According to PW6B95-D3(BJ)//ωB97X-D3(BJ), the reactant complex of the gas-phase reaction Si(CH3)3(NHSi(CH3)3) + Si(NH2)4 → Si(CH3)3(NHSi(NH2)3) + Si(CH3)3(NH2) (singlet; second reactant: a molecular model of an amino group; surface modeled: silicon nitride) (remark: not checked against measurements) has a ΔH(298 K) relative to separated reactants of -26.6 kJ/mol.

At the ωB97M-V/SMD//B3LYP-D4 level, the second intermediate in the aqueous cleavage of the Si-O bond of Si(CH=CH2)(OH)2-OSiH3 (a cluster model of a low-k film or a silane's monolayer) by H3PO4 (3 further explicit waters, etchant at 1 mol/L, associative path; at this point: adduct) shows a Si-O WBO (bond to leaving group) of 0.32, an IAO-derived charge of the silicon center of 1.76 e and an IAO-derived partial atomic charge on the O being displaced of -0.84 e.

At the HSE06 on r2SCAN geometries level, an O atom (bonded to 1 In and 2 Ga; to 2 In and 2 Ga without the defect; 2.87 Å from the defect) at an O vacancy holding one H (charge +1; as H on metal; the missing O was bonded to 1 In, 1 Ga and 2 Zn; nearest metals Zn at 2.0 Å, Zn at 2.0 Å, Ga at 2.2 Å, In at 2.9 Å and Zn at 3.1 Å) in amorphous In-Ga-Zn-O (In:Ga:Zn = 2:1:2) (remark: such values missed their lab check; a learned potential made the glass; includes a lasting rearrangement of the glass) shows a ¹⁷O quadrupole coupling C_Q (eQV_zz/h) of 4.85 MHz.

According to r2SCAN, an In atom (bonded to 5 O; 3.10 Å from the defect) at an O vacancy holding one H (charge -1; as H on metal; the missing O was bonded to 1 In and 2 Ga; nearest metals Ga at 1.9 Å, Ga at 2.1 Å, In at 2.2 Å, In at 3.5 Å and Ga at 3.7 Å) in amorphous oxide of In and Ga in the atomic ratio 1:1 (remark: not checked against measurements; a learned potential made the glass; metals trap two of the electrons, and in HSE06 such forms are almost never as stable as charge +1; without the cell's charged background, about 0.2 eV higher per unit of positive charge; with the core hole its sign may differ) has an initial-state ΔBE(In 1s) vs. the In mean in the defect-free film of 0.37 eV and an initial-state In 1s core-level binding energy shift relative to the same atom in the defect-free structure of -0.07 eV.

According to HSE06, Nb at the Si position (Nb_Si) in 4H-carborundum (on the 2a site with 4 C neighbours at a mean 1.88 Å) has a highest thermodynamically stable charge state of 1 e and a lowest stable net charge of -1 e.

According to a mean-field microkinetic model on optB88-vdW//rev-vdW-DF2 (worse than guessing on published processes), IrCp(CO)₂-based thermal ALD of Ir on the Ir(111) substrate with N2H4 as the reactant gas (doses: 10 Pa for 2 s then 100 Pa for 10 s, with 5 s purges) (remark: this model missed its lab check; the precursor already loosens a ligand as it lands; the model has no sink for the precursor's carbon, so any that stays limits growth; self-limited growth, with solid C favoured) has a net Ir gain per ALD cycle at a substrate temperature of 400 °C of 0.72 atoms/nm².

At the r2SCAN+rVV10 level, tetragonal (P42/nmc) ZrO2 co-doped with Y on 12.5% and Ti on 6.25% of the cation sites, with compensating vacancies on 3.12% of the O sites (stress-free, one quasi-random Zr26Y4Ti2O62 cell) shows a mean Bader charge on Y atoms of 2.26 e, a mean Bader charge on Zr atoms of 2.69 e, a mean Bader charge on Ti atoms of 2.33 e and a mean Bader charge on O atoms of -1.35 e.

According to rev-vdW-DF2, Mo(NH3)I* → Mo(NH2)I* + H* on the Mo/N-terminated β-Mo2N(001) surface has a d_TS(N-H), breaking bond of 1.33 Å, a TS imaginary mode frequency with a frozen slab (absolute value) of 1131 cm-1, a net Bader charge on the adsorbate in the activated complex of -0.32 e and a zero-point energy contribution to the forward activation barrier of -0.17 eV.

According to r2SCAN+rVV10, lone hafnium atom on a free-standing one-layer 1H-WS2 membrane with a top-side S vacancy dimer (where it lands from above, in a periodic sheet of 79 atoms) has a HOMO level, with the atom-side vacuum level as zero of -5.33 eV and an energy of the lowest unoccupied state referenced to the atom-side vacuum level of -4.21 eV.

According to HSE06-D3(BJ)//r2SCAN+rVV10, the reaction O-Hf(MeCp)2(OMe)* + H2S → O-Hf(MeCp)2(SH)* + MeOH (co-reactant's ligand exchange; following O-H* + Hf(MeCp)2Me(OMe) → O-Hf(MeCp)2(OMe)* + CH4; the grafted Hf is bonded to one O of the surface) on alpha-cristobalite SiO2 (101) surface, single silanol coverage 4.9 /nm² (1.63 nm² cell) (remark: not checked against measurements) has an adsorption energy before reaction, E(adsorbed) − E(separated) of -0.51 eV, an E_rxn (separated products vs. separated reactants) of 0.02 eV, an energy change from the separated reactants to the separated products, at the energetically preferred site found of -0.03 eV, a reaction energy from separated reactants to adsorbed products, before desorption of -0.56 eV and a ΔE_des of the gaseous product of 0.58 eV.

According to LAK on r2SCAN geometries, a Ga atom (bonded to 4 O; 3.81 Å from the defect) at an O vacancy (charge +2; the missing O was bonded to 3 In and 1 Zn; nearest metals In at 2.3 Å, In at 2.3 Å, Zn at 2.6 Å, In at 2.6 Å and In at 3.7 Å) in amorphous In-Ga-Zn oxide (In:Ga:Zn = 5:1:3) (remark: such values missed their lab check; a learned potential made the glass) has a ⁷¹Ga quadrupolar coupling constant C_Q of 12.3 MHz.

According to HSE06 on r2SCAN geometries, a Zn atom (neighbours O at 1.94, 2.04 and 2.06 Å; H at 1.65 Å; nearest metal Zn at 2.82 Å; 1.65 Å from the defect) at an O vacancy holding one H (charge +1; as H on metal; the missing O was bonded to 2 In and 2 Zn; nearest metals Zn at 1.8 Å, Zn at 2.0 Å, In at 2.3 Å, In at 2.6 Å and Ga at 3.4 Å) in amorphous In-Ga-Zn-O (In:Ga:Zn = 2:1:1) (remark: such values missed their lab check; a learned potential made the glass) has a ⁶⁷Zn quadrupole coupling constant (C_Q) of -16.3 MHz and an EFG asymmetry parameter η of 0.65.